| compound | system | functional | shortest bond from adsorbate N to surface W [Å] |
|---|---|---|---|
| benzotriazole adsorbed on W(110), with half a layer of O in threefold hollows (2×1) | non-dissociative adsorption, θ = 0.88 nm⁻² | vdW-DF2 | 2.15 |